DFT results

Task: estimate the r2SCAN result for Tc2CoB2 in Immm, no. 71.
Answer: formation energy -0.33 eV per atom